Computed values

GGA-PBEsol run on Ni7Hg (space group Fm-3m) finished: lowest optical phonon frequency at Γ (imaginary shown as negative) = 90.25 cm⁻¹